First-principles data

| Compound | Symmetry | Case | Method | Remark | E_form [eV] |
|---|---|---|---|---|---|
| Ti2Pd2InSb | Fdd2 | neutral V_{Ti} center, 24-atom simulation cell, with respect to the elemental phases | r²SCAN | - | 2.89 |
| In4NP3 | Pmm2 | neutral N vacancy, 32-atom cell, from the pure elements | HSE | doubtful: it includes the strain energy of another functional's geometry | 0.74 |